Calculated properties

We ran DFT-LDA on the (11-20) surface plane of MgZn₂Te₃ (P3m1, trigonal) (slab thickness = 6.5 Å) and found that its electron affinity (EA) is 3.79 eV.
We ran DFT-LDA on the (001) surface of AuCuAl2 (P21/m) (12.6 Å film) (remark: doubtful) and found that its density of electronic states g(E) within roughly 0.2 eV on either side of the Fermi level is 0.313 states/eV per atom.
We ran DFT (PBE) on the (1 1 0) surface plane of Ta (Im-3m, cubic) (slab thickness = 9.3 Å) and found that its theoretical electronic band gap is 0.00 eV. Experimentally, bulk Ta (Im-3m) has a band gap of 0 eV (a metal, no gap).
We ran DFT (PBE) on the (11-20) surface plane of LaYO₃ (P-3m1, trigonal) (slab thickness = 5.6 Å) and found that its E_vac − E_VBM is 3.53 eV.
When Cu₂InScO₄ (P-3m1, trigonal) is calculated with DFT (PBEsol), the atomic volume is 13.1 Å^3/atom.
We ran SevenNet-0 (machine-learned potential) on MnCoPtNi (Pmm2) (remark: without LO-TO splitting) and found that its maximum zone-center phonon frequency (no LO-TO splitting) is 239 cm^-1.
When the (010) surface of CoAgCu3 (Imm2) (3.7 Å film) is calculated with DFT (PBE), the vacuum work function is 4.56 eV.
We ran DFT (PBEsol) on P incorporated on the Se sublattice (PSe) in Bi₂O₂Se (I4/mmm, tetragonal) (1/5 substitution) and found that its maximum local spin moment is 0.415 μB.